Computed values

compound; symmetry; case; method; remark; result
tetragonal ordered Mg₃In₀.₇₅Ga₀.₂₅; P4/mmm; -; MS-B86bl; doubtful; density of states N(E) averaged over approximately E_F ± 0.4 eV 0.374 states/eV per atom
monoclinic Ti₇WSi₅Ge₃; Pm; -; OFR2; -; density of states N(E) averaged over approximately E_F ± 0.4 eV 0.592 states/eV per atom
SrPt3Al2; P6/mmm; -; DFT (LDA); -; density of states N(E) averaged over approximately E_F ± 0.4 eV 0.311 states/eV per atom
tetragonal ZnCuHf₄; P4/mcc; -; DFT (r2SCAN); -; density of states N(E) averaged over approximately E_F ± 0.4 eV 1.030 states/eV per atom
orthorhombic Zr₂ScAs; Cmcm; P_As center, substituted fraction x = 1/6; r²SCAN+SOC; -; density of states N(E) averaged over approximately E_F ± 0.4 eV 0.817 states/eV per atom
orthorhombic InNi₂La; Pmma; Ag_In center, substituted fraction x = 1/8; DFT (PBEsol); -; density of states N(E) averaged over approximately E_F ± 0.4 eV 0.681 states/eV per atom
rocksalt zirconium monocarbide; -; S_C center, substituted fraction x = 1/16; DFT (r2SCAN); -; density of states N(E) averaged over approximately E_F ± 0.4 eV 0.175 states/eV per atom
rhombohedral InPd₂RhSc₄; R3̄m; neutral In_Pd center, 32 atoms/cell; r²SCAN+rVV10; -; density of states N(E) averaged over approximately E_F ± 0.4 eV 0.590 states/eV per atom
rhombohedral Zn₂PdMg₄; R3̄m; In_Mg center (7-fold site), substituted fraction x = 1/16; r²SCAN+rVV10; -; density of states N(E) averaged over approximately E_F ± 0.4 eV 0.313 states/eV per atom
IrAl6Si2; P31m; Pt substituting for Ir, 1 in 6; WC; doubtful; density of states N(E) averaged over approximately E_F ± 0.4 eV 0.272 states/eV per atom
orthorhombic Al₄PdRu₃; Pmmm; -; TM; -; density of states N(E) averaged over approximately E_F ± 0.4 eV 0.507 states/eV per atom
Zr3PdCu2Al3; P-62m; -; DFT (PBEsol); -; density of states N(E) averaged over approximately E_F ± 0.4 eV 0.566 states/eV per atom
tetragonal Mo₃Ta₂; I4/mmm; Re_Mo center (14-fold site), substituted fraction x = 1/15; DFT (PBEsol); -; density of states N(E) averaged over approximately E_F ± 0.4 eV 0.505 states/eV per atom
cubic InAuNi₄; F4̄3m; neutral V_Ni center, 24 atoms/cell; AM05; -; "density of states N(E) averaged over approximately E_F ± 0.4 eV 1.089 states/eV per atom; largest on-site spin moment 0.211 μ_B"
orthorhombic Y₄C₅; Pbam; B_C center (site 1 of 3), substituted fraction x = 1/20; r²SCAN+rVV10; doubtful: the cells may differ in a second way, such as a distortion that only some of them made, so their differences needn't come from the stated change; density of states N(E) averaged over approximately E_F ± 0.4 eV 0.331 states/eV per atom
tetragonal AgMgCa₄; P4/mmm; -; DFT (r2SCAN); -; density of states N(E) averaged over approximately E_F ± 0.4 eV 0.837 states/eV per atom
MgTi2Pd4Zn; R-3m; neutral Zn vacancy, 32-atom cell; DFT (r2SCAN); -; density of states N(E) averaged over approximately E_F ± 0.4 eV 0.802 states/eV per atom
TaS2; R-3m; -; HSEsol; -; density of states N(E) averaged over approximately E_F ± 0.4 eV 0.363 states/eV per atom
tetragonal Sc₄CNO₂; I4/mmm; neutral V_C center, 40 atoms/cell; DFT (LDA); -; density of states N(E) averaged over approximately E_F ± 0.4 eV 0.225 states/eV per atom
triclinic MoTi₄Zr₂N₇; P1̄; neutral V_N center (next to 2 Mo and 4 Ti), 42 atoms/cell; DFT (PBEsol); -; density of states N(E) averaged over approximately E_F ± 0.4 eV 0.374 states/eV per atom
tetragonal PdPt₁₄Ru; P4/mmm; neutral Ru_Pt center (site 1 of 5), 32 atoms/cell; DFT (PBEsol); -; density of states N(E) averaged over approximately E_F ± 0.4 eV 1.444 states/eV per atom
orthorhombic NbZnF₆; Immm; -; DFT (r2SCAN); doubtful: the average over energy may be far from the value at the Fermi level itself, and can even change the other way; density of states N(E) averaged over approximately E_F ± 0.4 eV 1.022 states/eV per atom
HfTi5N6; P4/mmm; neutral N vacancy (site 3 of 4), 48-atom cell; DFT (r2SCAN); -; density of states N(E) averaged over approximately E_F ± 0.4 eV 0.420 states/eV per atom
hexagonal GaMo₂TiC₂; P6₃/mmc; neutral Ga_C center, 48 atoms/cell; DFT (r2SCAN); -; density of states N(E) averaged over approximately E_F ± 0.4 eV 0.399 states/eV per atom
monoclinic Cu₃SrGe₂; C2/m; -; DFT (PBEsol); -; "density of states N(E) averaged over approximately E_F ± 0.4 eV 0.402 states/eV per atom; VRH shear modulus G 36.75 GPa; E_Hill 95.67 GPa; isotropic Poisson ratio (VRH) 0.302; longitudinal wave velocity of the polycrystalline aggregate 4.362 km s⁻¹; shear sound speed (polycrystalline) 2.324 km s⁻¹"
Zr2TiSe3Te3; P3m1; As substituting for Se (site 3 of 3), 1 in 12; SOGGA; -; density of states N(E) averaged over approximately E_F ± 0.4 eV 0.328 states/eV per atom
Ca2Cu3O5; Cmmm; -; HSEsol; -; density of states N(E) averaged over approximately E_F ± 0.4 eV 0.197 states/eV per atom
CsCl-type MnNi; -; -; DFT (r2SCAN); -; "density of states N(E) averaged over approximately E_F ± 0.4 eV 0.496 states/eV per atom; spin polarisation of the electronic states near the Fermi level -37.76 %; largest on-site spin moment 3.845 μ_B"
Sr2ZrAlO6; Fm-3m; Hf substituting for Zr, 1 in 4; WC; -; density of states N(E) averaged over approximately E_F ± 0.4 eV 0.477 states/eV per atom
rhombohedral Cr₃Ti₂Zr₂N₇; R3m; -; WC; -; "density of states N(E) averaged over approximately E_F ± 0.4 eV 0.414 states/eV per atom; spin polarisation of the electronic states near the Fermi level 11.18 %; largest on-site spin moment 2.326 μ_B"
tetragonal In₁₂La₃Mg; P4/mmm; -; DFT (PBEsol); -; density of states N(E) averaged over approximately E_F ± 0.4 eV 0.460 states/eV per atom
Ni4Al; C2/m; Pb substituting for Al, 1 in 6; hybrid DFT (HSE06); -; density of states N(E) averaged over approximately E_F ± 0.4 eV 0.692 states/eV per atom